compound & space group & theory & imaginary part of the interband dielectric function at 0.5 eV & imaginary part of the interband dielectric function at 0.75 eV & imaginary part of the interband dielectric function at 1 eV & imaginary part of the interband dielectric function at 1.25 eV & imaginary part of the interband dielectric function at 1.5 eV & imaginary part of the interband dielectric function at 2 eV \\
\hline
TiNb5Mn6 & Immm & r²SCAN & 8.7 & 6.3 & 15 & 23 & 34 & 48 \\
Al$_9$Ni$_3$Mg & C2/m & r²SCAN & 111 & 85 & 60 & 54 & 41 & 31 \\